Computed values

Ca on Al's site next to S on N's site in wurtzite AlN (P63mc) (charge +1, spin 1/2, about Cs symmetry, nucleus: Ca with 4 N at 2.16 to 2.47 Å and 1 S at 2.47 Å, part of the defect, 2.18 Å from the atom with the most spin) was studied in r²SCAN on HSE06 geometries, where its quadrupole coupling constant e²qQ/h of ⁴³Ca equals 3.28 MHz and its local spin population from Voronoi analysis equals 0.044 electrons.